Simulation summary

crystal  symmetry  case  functional  remark  result
orthorhombic LaNiRuGe2  F222  -  r²SCAN  -  bulk modulus B 117 GPa
tetragonal In2CS  P-4m2  -  GGA-PBEsol  -  bulk modulus B 86 GPa
Hg5SeTe4  I-4  (100) surface, 5.1 Å film  r²SCAN  -  calculated smallest valence-to-conduction band gap at the same k-point 2.131 eV
monoclinic Ga4SeSTe4  Cm  -  r²SCAN  -  E_f -0.51 eV per atom
monoclinic NaAlP2Se6  C2  free-standing 2D crystal, 1 layer  HSE06+BSE  -  Eb (lowest direct exciton) 0.727 eV; optical gap (lowest bright exciton) 2.756 eV
Zr7TiCo4  P1  middle pair  r²SCAN  -  density of states N(E) averaged over approximately EF ± 0.4 eV 1.054 states/eV per atom; pairwise interaction energy ΔE_int (positive = repulsive) -0.040 eV
monoclinic Pd3AgHg3  C2/m  -  WC  -  density of states N(E) averaged over approximately EF ± 0.4 eV 0.279 states/eV per atom
tetragonal YScNb2Ge2  P4mm  neutral Sc-on-Y antisite defect (Sc_Y), 24-atom cell, from the pure elements  PET-OMAD-S (machine-learned potential)  -  E_form 0.09 eV
rhombohedral Cu2RhI6  R-3  -  rVV10  -  mean atomic volume 30.0 A^3/atom
monoclinic Na2LaYTe2S2  P2/m  -  vdW-DF2  doubtful  conduction-band effective mass 0.60 mₑ
CdSn2O2Br2  -  free-standing 2D crystal  r²SCAN  -  E_vac − E_VBM 6.14 eV
CsBiSe2  R-3m  Pb substituting for Bi, 1 in 7  DD-RSH-CAM  -  calculated widest band gap in the vicinity of the Fermi level 0.861 eV; calculated energy gap between occupied and unoccupied states 0.684 eV; net spin magnetic moment per cell 1 μ_B; largest atomic spin magnetic moment 0.136 μ_B
rock-salt gadolinium monobismuthide  -  (001) slab, 12.6 Å film  HSE  -  calculated E_gap 0.00 eV
rhombohedral HoTlS2  R-3m  (11-20) slab, 4.0 Å film  GGA-PBEsol  not the ground state  E_surf 0.54 J/m2
tetragonal Ag9Cu  P4/m  (101) slab, 10.1 Å film  rev-vdW-DF2  doubtful: it includes the strain energy of another functional's geometry  E_surf 1.23 J/m2
tetragonal Hf2Ir2Co2InGa  P-4m2  substitutional Tl on the In site (Tl_In), 1 in 4  GGA-PBEsol  -  substitution energy E_sub 1.13 eV
Nb2WMo  -  (110) film, about 9 Å thick, with Cr for the outermost Mo  r²SCAN  -  magnetization M 0.30 Bohr magnetons per atom
monoclinic Na5AuBrCl3  Cm  -  HSE  -  mean atomic volume 24.5 A^3/atom
NiPtAl2O8  Pmmm  -  r²SCAN+SOC  doubtful: the cell and its end members may not have kept one structure  PtAlO4–NiAlO4 mixing energy (Pmmm endmembers as reference) -8.682 meV atom⁻¹
cubic Hf4Ag3AuCu16  P-43m  -  MACE-MPA-0 (machine-learned potential)  -  mean atomic volume 14.1 A^3/atom
rhombohedral Mn2Bi3  R-3c  (0001) slab, 8.7 Å film  HSE12  -  workfunction 3.90 eV
Cu3Au-type NbIr3  -  substitutional Mg on the Ir site (Mg_Ir), 8.33% Mg  r²SCAN  -  unit-cell parameter a 3.914 angstrom; ⟨d⟩ from the doped site to its 12 NNs 2.799 angstrom; per-atom volume change ΔV/V0 1.093 %
tetragonal Au3InSb2  I4/mmm  (100) slab, 4.0 Å film  DFT-LDA  doubtful  density of states N(E) averaged over approximately EF ± 0.2 eV 0.535 states/eV per atom
tetragonal Y2RuAgC  P4/mmm  substitutional Pt on the Ag site (Pt_Ag), 1 in 6  r²SCAN  -  density of states N(E) averaged over approximately EF ± 0.4 eV 0.460 states/eV per atom
Ca5Se4Te  I4/m  (001) surface, 11.9 Å film  r²SCAN  -  E_surf 0.40 J/m2
trigonal Ir7Rh2  P-31m  (10-10) slab, 8.1 Å film  GGA-PBEsol  -  E_surf 3.16 J/m2
rhombohedral CuRhF6  R-3  neutral Rh-on-Cu antisite defect (Rh_Cu), 32-atom cell, from the pure elements  HSE  doubtful: it includes the strain energy of another functional's geometry  E_form -1.31 eV
YZn2Ga2  I4/mmm  -  HSE  -  bulk modulus B 80 GPa
Ag4Al3InSe8  C2  -  r²SCAN  -  calculated E_gap 1.33 eV
monoclinic In4Al3Sb7  Cm  -  HSE  -  calculated widest band gap in the vicinity of the Fermi level 1.081 eV; calculated energy gap between occupied and unoccupied states 1.081 eV
monoclinic Bi2Sb2STe5  Cm  -  HSE06+D3(BJ)  -  calculated widest band gap in the vicinity of the Fermi level 0.702 eV; calculated energy gap between occupied and unoccupied states 0.702 eV
MgPbSnSe3  P3m1  (11-20) surface, 10.3 Å film  HSE  -  mean NN distance 2.689 angstrom; slab thickness d between the centres of the outermost atoms 8.886 angstrom; smallest interatomic separation 2.524 angstrom